Computed values

With r2SCAN+U, we obtain for triclinic K2Mn(SO4)2·2H2O [P-1, triclinic] a u_rms(O) along a at 298 K of 0.134 Å, a √⟨u_b²⟩ of O at 298 K of 0.139 Å and an rms vibrational amplitude of oxygen in the c direction at 298 K of 0.130 Å.
With r2SCAN, we obtain for AM-1 (Na2TiSi4O11·2H2O) an rms vibrational amplitude of silicon in the c direction at 298 K of 0.106 Å, a u_rms of Si perpendicular to c at 298 K of 0.077 Å, an rms vibrational amplitude of oxygen in the c direction at 298 K of 0.160 Å and a u_rms of O perpendicular to c at 298 K of 0.139 Å.
Calculations on BiGeTe3 [P-31m] with r2SCAN+rVV10 yield an rms vibrational amplitude of bismuth in the c direction at 298 K of 0.167 Å, a u_rms of Bi perpendicular to c at 298 K of 0.126 Å, an rms vibrational amplitude of germanium in the c direction at 298 K of 0.138 Å, a u_rms of Ge perpendicular to c at 298 K of 0.120 Å, an rms vibrational amplitude of tellurium in the c direction at 298 K of 0.140 Å and a u_rms of Te perpendicular to c at 298 K of 0.131 Å.
Calculations on monoclinic Cs4Cu3F10 [C2, monoclinic] with r2SCAN yield a u_rms(F) along a at 298 K of 0.134 Å, a √⟨u_b²⟩ of F at 298 K of 0.144 Å and an rms vibrational amplitude of fluorine in the c direction at 298 K of 0.151 Å.
Calculations on tetragonal CdZnSi2As4 [I-4, tetragonal] with r2SCAN yield an rms vibrational amplitude of cadmium in the c direction at 298 K of 0.118 Å, a u_rms of Cd perpendicular to c at 298 K of 0.111 Å, an rms vibrational amplitude of zinc in the c direction at 298 K of 0.112 Å, a u_rms of Zn perpendicular to c at 298 K of 0.109 Å, an rms vibrational amplitude of silicon in the c direction at 298 K of 0.085 Å and a u_rms of Si perpendicular to c at 298 K of 0.087 Å.
With r2SCAN, we obtain for monoclinic SrRh2(SeO3)4 [P2/m, monoclinic] a u_rms(Sr) along a at 298 K of 0.086 Å, a √⟨u_b²⟩ of Sr at 298 K of 0.100 Å, an rms vibrational amplitude of strontium in the c direction at 298 K of 0.088 Å, a u_rms(Rh) along a at 298 K of 0.071 Å, a √⟨u_b²⟩ of Rh at 298 K of 0.061 Å and an rms vibrational amplitude of rhodium in the c direction at 298 K of 0.073 Å.
With r2SCAN, we obtain for tetragonal Ca3Ta2O8 [I41/a, tetragonal] an rms vibrational amplitude of calcium in the c direction at 298 K of 0.088 Å, a u_rms of Ca perpendicular to c at 298 K of 0.081 Å, an rms vibrational amplitude of tantalum in the c direction at 298 K of 0.059 Å, a u_rms of Ta perpendicular to c at 298 K of 0.061 Å, an rms vibrational amplitude of oxygen in the c direction at 298 K of 0.086 Å and a u_rms of O perpendicular to c at 298 K of 0.086 Å.
Calculations on tetragonal RbMg4Sb3 [P4/mmm, tetragonal] with r2SCAN+rVV10 yield an rms vibrational amplitude of rubidium in the c direction at 298 K of 0.178 Å, a u_rms of Rb perpendicular to c at 298 K of 0.193 Å, an rms vibrational amplitude of magnesium in the c direction at 298 K of 0.143 Å, a u_rms of Mg perpendicular to c at 298 K of 0.114 Å, an rms vibrational amplitude of antimony in the c direction at 298 K of 0.119 Å and a u_rms of Sb perpendicular to c at 298 K of 0.110 Å.
With r2SCAN, we obtain for orthorhombic Co5Ge [Cmmm, orthorhombic] a u_rms(Co) along a at 298 K of 0.071 Å, a √⟨u_b²⟩ of Co at 298 K of 0.074 Å, an rms vibrational amplitude of cobalt in the c direction at 298 K of 0.071 Å, a u_rms(Ge) along a at 298 K of 0.071 Å, a √⟨u_b²⟩ of Ge at 298 K of 0.075 Å and an rms vibrational amplitude of germanium in the c direction at 298 K of 0.070 Å.
Calculations on Ba2SrO3 [Immm] with r2SCAN yield a u_rms(Ba) along a at 298 K of 0.093 Å, a √⟨u_b²⟩ of Ba at 298 K of 0.091 Å, an rms vibrational amplitude of barium in the c direction at 298 K of 0.094 Å, a u_rms(Sr) along a at 298 K of 0.087 Å, a √⟨u_b²⟩ of Sr at 298 K of 0.099 Å and an rms vibrational amplitude of strontium in the c direction at 298 K of 0.085 Å.
Calculations on monoclinic ZnMnF4 [P21/c, monoclinic] with r2SCAN+U yield a u_rms(F) along a at 298 K of 0.116 Å, a √⟨u_b²⟩ of F at 298 K of 0.122 Å and an rms vibrational amplitude of fluorine in the c direction at 298 K of 0.116 Å.
Calculations on rhombohedral Pb2O3 [R-3, rhombohedral] with r2SCAN+rVV10 yield an rms vibrational amplitude of lead in the c direction at 298 K of 0.112 Å, a u_rms of Pb perpendicular to c at 298 K of 0.088 Å, an rms vibrational amplitude of oxygen in the c direction at 298 K of 0.139 Å and a u_rms of O perpendicular to c at 298 K of 0.105 Å.
With r2SCAN, we obtain for orthorhombic BaSrAl4O8 [Imm2, orthorhombic] a u_rms(Ba) along a at 298 K of 0.089 Å, a √⟨u_b²⟩ of Ba at 298 K of 0.088 Å, an rms vibrational amplitude of barium in the c direction at 298 K of 0.119 Å, a u_rms(Sr) along a at 298 K of 0.082 Å, a √⟨u_b²⟩ of Sr at 298 K of 0.080 Å and an rms vibrational amplitude of strontium in the c direction at 298 K of 0.083 Å.
With r2SCAN, we obtain for tetragonal PdGaCrO6 [P42nm, tetragonal] an rms vibrational amplitude of oxygen in the c direction at 298 K of 0.060 Å and a u_rms of O perpendicular to c at 298 K of 0.073 Å.
With r2SCAN, we obtain for rhombohedral LaAl3(BO3)4 [R32, rhombohedral] an rms vibrational amplitude of oxygen in the c direction at 298 K of 0.081 Å and a u_rms of O perpendicular to c at 298 K of 0.068 Å.
Calculations on tetragonal BiCu2O4 [I41/a, tetragonal] with r2SCAN yield an rms vibrational amplitude of bismuth in the c direction at 298 K of 0.081 Å, a u_rms of Bi perpendicular to c at 298 K of 0.081 Å, an rms vibrational amplitude of copper in the c direction at 298 K of 0.062 Å, a u_rms of Cu perpendicular to c at 298 K of 0.077 Å, an rms vibrational amplitude of oxygen in the c direction at 298 K of 0.073 Å and a u_rms of O perpendicular to c at 298 K of 0.095 Å.
Calculations on monoclinic SrSO4 [P21/c, monoclinic] with r2SCAN yield a u_rms(Sr) along a at 298 K of 0.090 Å, a √⟨u_b²⟩ of Sr at 298 K of 0.088 Å, an rms vibrational amplitude of strontium in the c direction at 298 K of 0.087 Å, a u_rms(S) along a at 298 K of 0.080 Å, a √⟨u_b²⟩ of S at 298 K of 0.081 Å and an rms vibrational amplitude of sulfur in the c direction at 298 K of 0.080 Å.
With r2SCAN, we obtain for monoclinic Ca2GaVO6 [P21/c, monoclinic] a u_rms(Ca) along a at 298 K of 0.085 Å, a √⟨u_b²⟩ of Ca at 298 K of 0.087 Å, an rms vibrational amplitude of calcium in the c direction at 298 K of 0.086 Å, a u_rms(Ga) along a at 298 K of 0.062 Å, a √⟨u_b²⟩ of Ga at 298 K of 0.062 Å and an rms vibrational amplitude of gallium in the c direction at 298 K of 0.063 Å.
Calculations on CuCoPdO4 [Imma] with r2SCAN+U yield a u_rms(Pd) along a at 298 K of 0.055 Å, a √⟨u_b²⟩ of Pd at 298 K of 0.051 Å, an rms vibrational amplitude of palladium in the c direction at 298 K of 0.053 Å, a u_rms(O) along a at 298 K of 0.067 Å, a √⟨u_b²⟩ of O at 298 K of 0.067 Å and an rms vibrational amplitude of oxygen in the c direction at 298 K of 0.067 Å.
Calculations on SrO [P63/mmc] with r2SCAN yield an rms vibrational amplitude of strontium in the c direction at 298 K of 0.078 Å, a u_rms of Sr perpendicular to c at 298 K of 0.076 Å, an rms vibrational amplitude of oxygen in the c direction at 298 K of 0.085 Å and a u_rms of O perpendicular to c at 298 K of 0.089 Å.
With r2SCAN+rVV10, we obtain for monoclinic Mn2VS6 [C2/m, monoclinic] a u_rms(S) along a at 298 K of 0.099 Å, a √⟨u_b²⟩ of S at 298 K of 0.083 Å and an rms vibrational amplitude of sulfur in the c direction at 298 K of 0.095 Å.
Calculations on BaMgB2O5 [P21/c] with r2SCAN yield a u_rms(B) along a at 298 K of 0.101 Å, a √⟨u_b²⟩ of B at 298 K of 0.078 Å, an rms vibrational amplitude of boron in the c direction at 298 K of 0.077 Å, a u_rms(O) along a at 298 K of 0.128 Å, a √⟨u_b²⟩ of O at 298 K of 0.087 Å and an rms vibrational amplitude of oxygen in the c direction at 298 K of 0.091 Å.
With r2SCAN, we obtain for orthorhombic CdGaON [Pca21, orthorhombic] a u_rms(Cd) along a at 298 K of 0.093 Å, a √⟨u_b²⟩ of Cd at 298 K of 0.079 Å, an rms vibrational amplitude of cadmium in the c direction at 298 K of 0.100 Å, a u_rms(Ga) along a at 298 K of 0.066 Å, a √⟨u_b²⟩ of Ga at 298 K of 0.069 Å and an rms vibrational amplitude of gallium in the c direction at 298 K of 0.067 Å.
With r2SCAN, we obtain for orthorhombic LaCoAl4 [Pmma, orthorhombic] a u_rms(La) along a at 298 K of 0.089 Å, a √⟨u_b²⟩ of La at 298 K of 0.072 Å, an rms vibrational amplitude of lanthanum in the c direction at 298 K of 0.072 Å, a u_rms(Co) along a at 298 K of 0.067 Å, a √⟨u_b²⟩ of Co at 298 K of 0.064 Å and an rms vibrational amplitude of cobalt in the c direction at 298 K of 0.077 Å.